Relaxed structures from a DFT study of CH3CH2OH adsorbed on Ru(0001) precovered with 2.5 acac per nm²

They can include metastable forms and reference structures, such as a clean host or a free molecule. Learned potentials proposed many of the starting structures, and made any amorphous part.

A slab (C22H34O9Ru100), relaxed in rev-vdW-DF2 with the first 50 atoms held:
165
Lattice="13.5531 0 0 -6.7765 11.7373 0 0 0 25" pbc="T T F"
Ru 0 1.565 6
Ru 2.711 1.565 6
Ru 5.421 1.565 6
Ru 8.132 1.565 6
Ru 10.842 1.565 6
Ru -1.355 3.912 6
Ru 1.355 3.912 6
Ru 4.066 3.912 6
Ru 6.777 3.912 6
Ru 9.487 3.912 6
Ru -2.711 6.26 6
Ru 0 6.26 6
Ru 2.711 6.26 6
Ru 5.421 6.26 6
Ru 8.132 6.26 6
Ru -4.066 8.607 6
Ru -1.355 8.607 6
Ru 1.355 8.607 6
Ru 4.066 8.607 6
Ru 6.776 8.607 6
Ru -5.421 10.955 6
Ru -2.711 10.955 6
Ru 0 10.955 6
Ru 2.711 10.955 6
Ru 5.421 10.955 6
Ru 1.355 0.782 8.138
Ru 4.066 0.782 8.138
Ru 6.777 0.782 8.138
Ru 9.487 0.782 8.138
Ru 12.198 0.782 8.138
Ru 0 3.13 8.138
Ru 2.711 3.13 8.138
Ru 5.421 3.13 8.138
Ru 8.132 3.13 8.138
Ru 10.843 3.13 8.138
Ru -1.355 5.477 8.138
Ru 1.355 5.477 8.138
Ru 4.066 5.477 8.138
Ru 6.777 5.477 8.138
Ru 9.487 5.477 8.138
Ru -2.711 7.825 8.138
Ru 0 7.825 8.138
Ru 2.711 7.825 8.138
Ru 5.421 7.825 8.138
Ru 8.132 7.825 8.138
Ru -4.066 10.172 8.138
Ru -1.355 10.172 8.138
Ru 1.355 10.172 8.138
Ru 4.066 10.172 8.138
Ru 6.777 10.172 8.138
Ru 8.129 1.556 10.245
Ru 6.755 3.912 10.24
Ru 0.004 1.572 10.278
Ru 2.709 1.553 10.269
Ru 5.425 1.569 10.275
Ru 10.85 1.571 10.26
Ru -1.345 3.912 10.302
Ru 1.352 3.913 10.273
Ru 4.062 3.917 10.28
Ru 9.501 3.933 10.25
Ru -2.71 6.269 10.277
Ru -0.005 6.254 10.284
Ru 2.704 6.265 10.273
Ru 5.413 6.265 10.27
Ru 8.128 6.256 10.264
Ru -4.058 8.613 10.271
Ru -1.354 8.621 10.284
Ru 1.354 8.613 10.288
Ru 4.075 8.611 10.277
Ru 6.783 8.608 10.281
Ru -5.41 10.944 10.273
Ru -2.712 10.944 10.285
Ru 2.695 10.94 10.288
Ru 0 10.967 10.303
Ru 5.414 10.956 10.272
Ru 1.379 0.773 12.302
Ru 4.058 0.758 12.311
Ru 9.526 0.829 12.312
Ru 12.222 0.782 12.3
Ru 2.73 3.09 12.33
Ru 8.141 3.167 12.277
Ru 1.357 5.453 12.33
Ru 4.074 5.482 12.303
Ru 6.788 5.469 12.301
Ru 9.469 5.483 12.302
Ru -2.692 7.836 12.324
Ru 2.741 7.812 12.33
Ru 8.144 7.815 12.331
Ru -1.365 10.188 12.331
Ru 4.069 10.193 12.342
Ru 6.764 10.204 12.332
Ru 5.424 3.143 12.357
Ru 10.791 3.085 12.363
Ru -1.4 5.473 12.365
Ru -0.031 7.836 12.366
Ru 5.44 7.798 12.356
Ru 1.34 10.188 12.422
Ru 6.769 0.816 12.45
Ru 0.006 3.089 12.459
Ru -4.038 10.186 12.533
O 9.798 2.047 14.1
H -0.243 7.239 14.17
C 8.501 2.614 14.29
O 5.559 2.981 14.403
H 3.199 3.127 14.367
C 1.077 3.817 14.391
O 1.304 5.13 14.351
O 2.672 7.89 14.364
O 8.26 8.125 14.377
C 1.58 8.611 14.427
C -4.259 8.996 14.425
O 4 10.401 14.427
O 6.718 10.519 14.424
C 7.488 1.536 14.472
O -1.574 5.293 14.509
C 6.095 1.777 14.602
C -0.277 3.288 14.619
H 3.98 5.653 14.563
H 6.516 5.862 14.58
H -2.656 7.495 14.551
O 5.674 7.781 14.573
H 6.57 8.227 14.617
C 1.648 10.061 14.626
C -4.481 10.426 14.7
C 2.237 3.022 14.948
C 0.338 7.907 14.902
H 7.846 0.635 14.971
H 4.212 0.804 14.968
H 2.008 1.958 15.069
H -0.293 2.325 15.14
C -1.254 4.235 15.117
H 9.189 4.516 15.086
C -3.041 8.394 15.088
C 2.93 10.59 15.061
C -5.805 10.829 15.087
C 5.867 6.507 15.227
H -2.239 9.133 15.19
H 0.787 10.449 15.178
C 8.493 3.7 15.344
H -3.677 10.89 15.274
C 5.223 0.844 15.407
H 7.481 4.116 15.431
H -0.378 8.591 15.363
C 4.552 5.834 15.501
H -1.148 11.56 15.451
H 0.656 7.117 15.602
H 2.515 3.469 15.923
H 4.73 4.853 15.963
H 10.019 0.688 16.079
H 3.901 6.456 16.131
H -3.338 8.017 16.087
H 6.434 6.691 16.157
H 8.782 3.281 16.329
C 3.051 11.37 16.342
H -0.16 0.401 16.365
H 5.129 1.247 16.434
C -6.028 11.522 16.405
H 11.179 3.023 16.463
C -1.837 3.985 16.477
H 1.615 0.39 16.705
H -2.53 4.785 16.761
H 3.927 10.999 16.894
H 2.154 11.306 16.971
H -1.029 3.901 17.222
H -6.179 10.751 17.181

A slab (C22H34O9Ru100), relaxed in rev-vdW-DF2 with the first 50 atoms held:
165
Lattice="13.5531 0 0 -6.7765 11.7373 0 0 0 25" pbc="T T F"
Ru 0 1.565 6
Ru 2.711 1.565 6
Ru 5.421 1.565 6
Ru 8.132 1.565 6
Ru 10.842 1.565 6
Ru -1.355 3.912 6
Ru 1.355 3.912 6
Ru 4.066 3.912 6
Ru 6.777 3.912 6
Ru 9.487 3.912 6
Ru -2.711 6.26 6
Ru 0 6.26 6
Ru 2.711 6.26 6
Ru 5.421 6.26 6
Ru 8.132 6.26 6
Ru -4.066 8.607 6
Ru -1.355 8.607 6
Ru 1.355 8.607 6
Ru 4.066 8.607 6
Ru 6.776 8.607 6
Ru -5.421 10.955 6
Ru -2.711 10.955 6
Ru 0 10.955 6
Ru 2.711 10.955 6
Ru 5.421 10.955 6
Ru 1.355 0.782 8.138
Ru 4.066 0.782 8.138
Ru 6.777 0.782 8.138
Ru 9.487 0.782 8.138
Ru 12.198 0.782 8.138
Ru 0 3.13 8.138
Ru 2.711 3.13 8.138
Ru 5.421 3.13 8.138
Ru 8.132 3.13 8.138
Ru 10.843 3.13 8.138
Ru -1.355 5.477 8.138
Ru 1.355 5.477 8.138
Ru 4.066 5.477 8.138
Ru 6.777 5.477 8.138
Ru 9.487 5.477 8.138
Ru -2.711 7.825 8.138
Ru 0 7.825 8.138
Ru 2.711 7.825 8.138
Ru 5.421 7.825 8.138
Ru 8.132 7.825 8.138
Ru -4.066 10.172 8.138
Ru -1.355 10.172 8.138
Ru 1.355 10.172 8.138
Ru 4.066 10.172 8.138
Ru 6.777 10.172 8.138
Ru 8.129 1.556 10.245
Ru 6.754 3.912 10.24
Ru 0.004 1.573 10.279
Ru 2.709 1.553 10.269
Ru 5.425 1.569 10.275
Ru 10.85 1.571 10.26
Ru -1.345 3.912 10.302
Ru 1.351 3.913 10.273
Ru 4.062 3.917 10.28
Ru 9.501 3.933 10.25
Ru -2.71 6.269 10.277
Ru -0.005 6.254 10.284
Ru 2.704 6.265 10.273
Ru 5.413 6.265 10.271
Ru 8.128 6.256 10.264
Ru -4.058 8.613 10.271
Ru -1.354 8.621 10.284
Ru 1.354 8.612 10.288
Ru 4.075 8.611 10.277
Ru 6.783 8.608 10.281
Ru -5.41 10.944 10.273
Ru -2.712 10.945 10.285
Ru 2.695 10.94 10.288
Ru 0 10.967 10.303
Ru 5.414 10.956 10.272
Ru 1.379 0.773 12.302
Ru 4.058 0.758 12.311
Ru 9.526 0.83 12.311
Ru 12.221 0.782 12.3
Ru 2.729 3.089 12.33
Ru 8.142 3.167 12.277
Ru 1.357 5.454 12.33
Ru 4.074 5.482 12.303
Ru 6.788 5.469 12.301
Ru 9.469 5.484 12.302
Ru -2.692 7.836 12.323
Ru 2.74 7.812 12.33
Ru 8.144 7.816 12.331
Ru -1.365 10.188 12.331
Ru 4.069 10.193 12.341
Ru 6.763 10.204 12.332
Ru 5.424 3.143 12.357
Ru 10.791 3.085 12.363
Ru -1.4 5.473 12.364
Ru -0.031 7.836 12.366
Ru 5.44 7.798 12.356
Ru 1.339 10.188 12.422
Ru 6.769 0.816 12.451
Ru 0.005 3.089 12.46
Ru -4.038 10.186 12.534
O 9.8 2.048 14.099
H -0.25 7.247 14.172
C 8.503 2.614 14.29
O 5.56 2.98 14.403
H 3.192 3.122 14.37
C 1.072 3.816 14.391
O 1.302 5.13 14.351
O 2.671 7.892 14.364
O 8.26 8.127 14.377
C 1.579 8.613 14.427
C -4.26 8.999 14.426
O 4 10.402 14.427
O 6.715 10.518 14.423
C 7.49 1.536 14.472
O -1.576 5.298 14.508
C 6.096 1.776 14.602
C -0.283 3.291 14.62
H 3.977 5.654 14.561
H 6.514 5.859 14.579
H -2.658 7.498 14.557
O 5.675 7.779 14.572
H 6.571 8.225 14.616
C 1.648 10.063 14.626
C -4.484 10.429 14.7
C 2.229 3.019 14.95
C 0.338 7.91 14.905
H 7.848 0.634 14.97
H 4.214 0.807 14.981
H 1.997 1.954 15.068
H -0.302 2.328 15.141
C -1.257 4.242 15.118
H 9.19 4.515 15.088
C -3.043 8.398 15.092
C 2.929 10.594 15.06
C -5.809 10.828 15.088
C 5.867 6.505 15.226
H -2.24 9.137 15.192
H 0.786 10.451 15.177
C 8.495 3.699 15.345
H -3.681 10.894 15.276
C 5.228 0.843 15.413
H 7.482 4.114 15.432
H -0.375 8.594 15.371
C 4.551 5.832 15.499
H -1.145 11.558 15.452
H 0.656 7.116 15.601
H 2.505 3.463 15.927
H 4.728 4.85 15.959
H 10.049 0.689 16.071
H 3.901 6.453 16.129
H -3.341 8.026 16.092
H 6.433 6.688 16.156
H 8.783 3.279 16.33
C 3.05 11.378 16.338
H -0.17 0.39 16.372
H 5.143 1.245 16.441
C -6.034 11.516 16.409
H 11.176 3.038 16.473
C -1.836 3.998 16.482
H 1.606 0.388 16.709
H -2.526 4.802 16.764
H 3.91 10.988 16.904
H 2.144 11.34 16.956
H -1.026 3.914 17.225
H -6.178 10.742 17.182

A slab (C22H34O9Ru100), relaxed in rev-vdW-DF2 with the first 50 atoms held:
165
Lattice="13.5531 0 0 -6.7765 11.7373 0 0 0 25" pbc="T T F"
Ru 0 1.565 6
Ru 2.711 1.565 6
Ru 5.421 1.565 6
Ru 8.132 1.565 6
Ru 10.842 1.565 6
Ru -1.355 3.912 6
Ru 1.355 3.912 6
Ru 4.066 3.912 6
Ru 6.777 3.912 6
Ru 9.487 3.912 6
Ru -2.711 6.26 6
Ru 0 6.26 6
Ru 2.711 6.26 6
Ru 5.421 6.26 6
Ru 8.132 6.26 6
Ru -4.066 8.607 6
Ru -1.355 8.607 6
Ru 1.355 8.607 6
Ru 4.066 8.607 6
Ru 6.776 8.607 6
Ru -5.421 10.955 6
Ru -2.711 10.955 6
Ru 0 10.955 6
Ru 2.711 10.955 6
Ru 5.421 10.955 6
Ru 1.355 0.782 8.138
Ru 4.066 0.782 8.138
Ru 6.777 0.782 8.138
Ru 9.487 0.782 8.138
Ru 12.198 0.782 8.138
Ru 0 3.13 8.138
Ru 2.711 3.13 8.138
Ru 5.421 3.13 8.138
Ru 8.132 3.13 8.138
Ru 10.843 3.13 8.138
Ru -1.355 5.477 8.138
Ru 1.355 5.477 8.138
Ru 4.066 5.477 8.138
Ru 6.777 5.477 8.138
Ru 9.487 5.477 8.138
Ru -2.711 7.825 8.138
Ru 0 7.825 8.138
Ru 2.711 7.825 8.138
Ru 5.421 7.825 8.138
Ru 8.132 7.825 8.138
Ru -4.066 10.172 8.138
Ru -1.355 10.172 8.138
Ru 1.355 10.172 8.138
Ru 4.066 10.172 8.138
Ru 6.777 10.172 8.138
Ru 0.014 1.572 10.274
Ru 2.712 1.56 10.258
Ru 5.433 1.565 10.284
Ru 8.126 1.566 10.252
Ru 10.851 1.572 10.257
Ru -1.355 3.914 10.323
Ru 1.34 3.902 10.277
Ru 4.063 3.906 10.276
Ru 6.758 3.915 10.256
Ru 9.488 3.91 10.264
Ru -2.708 6.263 10.28
Ru -0.009 6.26 10.288
Ru 2.715 6.258 10.28
Ru 5.414 6.265 10.273
Ru 8.12 6.272 10.261
Ru -4.063 8.612 10.285
Ru -1.363 8.608 10.278
Ru 1.359 8.6 10.286
Ru 4.069 8.597 10.281
Ru 6.771 8.606 10.288
Ru -5.412 10.948 10.254
Ru 2.7 10.948 10.26
Ru -2.72 10.961 10.268
Ru 0.006 10.957 10.276
Ru 5.43 10.957 10.268
Ru 4.093 0.796 12.312
Ru 9.509 0.789 12.325
Ru 12.177 0.775 12.29
Ru 2.747 3.093 12.301
Ru 5.416 3.112 12.313
Ru 8.162 3.18 12.333
Ru 4.085 5.435 12.344
Ru 6.818 5.472 12.302
Ru 9.435 5.5 12.304
Ru 0.001 7.837 12.341
Ru 2.739 7.815 12.337
Ru 8.129 7.822 12.316
Ru -1.378 10.199 12.31
Ru 1.348 10.188 12.349
Ru 4.1 10.207 12.333
Ru 6.789 10.181 12.3
Ru 1.338 0.788 12.442
Ru 6.778 0.783 12.439
Ru 0.003 3.075 12.385
Ru 10.76 3.116 12.368
Ru 1.369 5.439 12.356
Ru -1.391 5.474 12.406
Ru -2.725 7.836 12.367
Ru -4.071 10.203 12.386
Ru 5.467 7.804 12.456
O 9.264 2.821 14.085
H 2.025 5.524 14.122
C 9.098 1.434 14.348
H 3.837 10.445 14.303
C 0.731 0.221 14.444
C 1.165 1.653 14.429
O 0.187 2.59 14.396
O 0.04 7.645 14.377
O 3.052 7.818 14.354
C 4.299 8.27 14.426
O 1.202 10.448 14.369
C 7.647 1.096 14.489
O 4.342 5.275 14.464
C -0.081 6.341 14.462
O -2.719 7.693 14.461
O -4.26 10.353 14.516
C -1.37 5.695 14.607
C 0.384 11.496 14.562
C -2.599 6.435 14.729
C 5.436 7.392 14.674
H 13.228 0.166 14.754
H 2.832 3.001 14.85
H -1.419 10.299 14.821
C 1.131 5.553 14.857
C 4.411 9.684 14.922
H 7.022 1.865 14.967
H -1.364 4.687 15.033
C 5.263 5.995 14.973
H 5.447 10.014 15.05
H 8.849 6.173 15.061
C -5.204 10.943 15.1
H 3.153 1.293 15.248
C 2.377 2.071 15.24
H 0.891 4.529 15.16
H 6.294 7.865 15.158
H 5.198 0.278 15.337
H 11.047 1.174 15.274
C -0.894 11.157 15.289
H 6.837 4.626 15.413
H 9.813 4.68 15.364
C 9.802 5.776 15.443
C 9.979 1.041 15.516
H 1.667 6.118 15.638
H 9.787 0.011 15.835
H 3.852 9.751 15.876
C 6.167 5.313 15.962
H 1.541 9.565 15.996
H 2.057 2.28 16.28
H -0.631 10.835 16.314
H 9.741 1.704 16.37
H 6.774 6.016 16.545
H 9.882 6.058 16.51
C -5.453 10.609 16.543
H 5.553 4.694 16.634
H -0.397 8.05 16.746
H 7.035 10.382 16.71
O 1.825 9.622 16.939
H -4.831 9.76 16.853
H 2.087 7.557 17.024
H -5.221 11.486 17.172
C 1.581 8.372 17.578
C 0.095 8.068 17.729
H -0.053 7.089 18.214
H -0.392 8.836 18.348
H 2.06 8.439 18.568
